Formula  Space group  Case  Theory  Remark  Result  expt.
AgCuGa₂O₄  P-6m2  biaxial ε∥ = -3.6%, (0001) plane  TASK  doubtful: the differences between the cells may be largely numerical noise or rounding  calculated VBM–CBM gap 1.12 eV  -
Ir₂ZnAl  Fm-3m  -  rSCAN  -  calculated VBM–CBM gap 0.00 eV  -
scheelite CaWO₄  -  under +2.25% shear between [001] and [110]  PBEsol  -  total (electronic + ionic) dielectric constant 11.6  unstrained CaWO4 (I41/a): static permittivity = 10 (ceramic, microwave frequency)
MgB₂GeN₄  I-42m  -  PBEsol  -  elastic constant C33 461.2 GPa; elastic constant C44 166.9 GPa; Hill-averaged Poisson ratio 0.254; polycrystalline P-wave velocity 10.10 km/s; transverse elastic wave velocity in the polycrystal 5.796 km/s; Debye characteristic temperature from elastic data 941.0 K  -
Sc₂CdGa₃  P3m1  -  PBEsol  -  ΔHf -0.53 eV atom⁻¹  -
Sb₄Se₄Br₃Cl  Cm  -  rVV10  -  orientationally averaged effective hole mass (harmonic average) 0.617 m0; Voigt–Reuss–Hill shear modulus 13.53 GPa; VRH-averaged elastic modulus E 34.79 GPa; largest normal-mode wavenumber at the simulation cell's Brillouin-zone center 210.3 1/cm; alloy formation enthalpy from the P63mc parent compounds SbSeCl and SbSeBr 1.081 meV per atom; Hill-averaged Poisson ratio 0.286  -
LiAuH₂  R-3m  -  mBJ  -  orientationally averaged effective hole mass (harmonic average) 0.216 m0  -
Ti₃Se  Cmcm  -  WC  doubtful: it includes the strain energy of another functional's geometry  ΔHf -0.69 eV atom⁻¹  -
ordered Sn₀.₅Ge₀.₅  P3m1  at p = 4.5 GPa  r²SCAN  -  V/N 27.0 Å³ per atom  -
ZrCo₂P₂  P-3m1  -  PBEsol  -  elastic constant C33 297.4 GPa; elastic constant C44 104.6 GPa; Hill-averaged Poisson ratio 0.304; polycrystalline P-wave velocity 6.835 km/s; transverse elastic wave velocity in the polycrystal 3.625 km/s; Debye characteristic temperature from elastic data 504.4 K  -
SrGa₂B₂O₇  R32  -  EV93  -  electron effective mass m* 0.59 m0  -
orthorhombic SiS₂  -  ε_[100] = +1.5%, uniaxial  HSE06+D3  -  softest optical mode frequency at q = 0 (negative if unstable) 59.01 1/cm  -
La₂Ni₂AlSi  P4mm  -  r²SCAN  -  softest optical mode frequency at q = 0 (negative if unstable) 80.04 1/cm  -
Mg₃Zn₄Te₇  R3m  -  PBEsol  -  K0 43 GPa  -
SrZrPd2  P4/mmm  -  LDA+SOC  -  mean density of states in a window of roughly ±0.2 eV centred on EF 0.634 states/eV per atom; avg. Fermi velocity vF 4.068 10⁵ m/s  -
Y3Ru2Ga  P4/mmm  -  GAM  -  V/N 21.2 Å³ per atom  -
NaInS2  P3m1  -  r2SCAN0  -  calculated VBM–CBM gap 3.79 eV  NaInS2 (R-3m): band gap = 2.3 eV
PtCd₂In  P4/mmm  -  MACE-MPA-0 (machine-learned potential)  -  softest optical mode frequency at q = 0 (negative if unstable) 45.83 1/cm  -
WMoSiGe₃  Cm  ε_[100] = +1%, uniaxial  SCAN  -  calculated VBM–CBM gap 0.00 eV  -
SrNi2Si  R-3m  -  LDA  -  ΔHf -0.55 eV atom⁻¹  -
Zr₂Zn₃Ga  Pmm2  -  r²SCAN  -  V/N 17.0 Å³ per atom  -
TiAu₂Cu  P4/mmm  -  r²SCAN  -  D_calc 13.36 g/cm^3; nearest-neighbor distance averaged over all atoms 2.709 Å; cell length a 3.030 Å; c-axis length 6.841 Å; mean bond length between the Ti site and its 12 nearest neighbours 2.883 Å  -
CaZnGeSe4  I-4  -  PET-MAD-S 1.6 (machine-learned potential)  -  softest optical mode frequency at q = 0 (negative if unstable) 58.33 1/cm  -
Zn3Al  C2/m  +2% biaxial strain in the (010) plane, other dimensions held  PBEsol  -  mean density of states in a window of roughly ±0.2 eV centred on EF 0.299 states/eV per atom; avg. Fermi velocity vF 13.38 10⁵ m/s; average in-plane stress (tensile positive) 3.713 GPa  -